an O vacancy with added NH near the interface of SiO2 on Si(001) (model 2), 0.8 Å into the Si from interface 1 by HISS (remark: one site in one model; not checked against measurements) → passivation reaction energy (negative if exothermic) exchanging atoms with N2 molecules and H2 molecules at a Fermi level at mid-gap of Si -1.68 eV, reaction energy of passivation by NH3 with H2 released (negative if exothermic), E_F at mid-gap of Si -0.45 eV
silicon (100) (clean p(2×2) buckled-dimer starting surface, added fluorine coverage 13.5 nm⁻²), one impact of a neutral 25 eV Ne atom, incident along the normal, aimed at a point 0.1 Å from the highest Si atom, on a line that passes 1.30 Å from F 0.8 Å above the top and 1.50 Å from F 0.6 Å above the top, slab at 0 K, at the moment of the greatest force on the projectile by r2SCAN molecular dynamics (remark: one trajectory, not a mean) → force experienced by the projectile 48.5 eV/Å, internuclear distance between the projectile and the closest Si atom 1.20 Å, signed depth of the projectile from the uppermost host atom (positive downward) -1.09 Å, kinetic energy E_kin of the bombarding particle 2.91 eV
cubic NiAl (Pm-3m), in tension along [210], other stresses relaxed by r2SCAN (remark: past the first instability in r2SCAN) → deformation energy ΔE at 45% strain in tension 477.1 meV per atom
(CH3)2NNH2 adsorbed on Mo(110) precovered with 2.3 (Cp) per nm², 1.75 nm² cell by r2SCAN+rVV10//rev-vdW-DF2 (remark: the same calculation in rev-vdW-DF2 missed its lab check on clean surfaces; the clean surface's cell may differ in width) → adsorption energy penalty vs. the clean surface (positive = weaker binding) 0.72 eV